First-principles data

Q: What does r2SCAN give for Ba2Bi2O5 [#14]?
A: The Bi–neighbour distance averaged over the 4 closest atoms is 2.217 Å.